First-principles data

rock-salt ClLi ((110)-plane biaxial strain: +2.4%) was studied in HSE06@PBE, where its computed energy band gap equals 7.54 eV. In the lab, unstrained ClLi (NaCl structure, Fm-3m) shows a band gap of 9.5 eV (approximate value). Within MACE-MPA-0 (machine-learned potential), rhombohedral AgCdHg$_2$Y$_4$ in R-3m, rhombohedral is found to have a Hill shear modulus of 26.65 GPa, a VRH-averaged elastic modulus E of 69.77 GPa, a c$_{11}$ of 102.2 GPa, a c$_{12}$ of 44.24 GPa, a c$_{13}$ of 36.42 GPa and a c$_{33}$ of 110.4 GPa. tetragonal AgInMo$_2$O$_8$ in I-4, tetragonal (10 GPa) was studied in PBE, where its cell volume per atom equals 11.6 Å³/atom. Within PBE, a sheet of HfSnSe2Te2 (-3% biaxial strain in its plane) (remark: doubtful) is found to have a workfunction of 5.15 eV.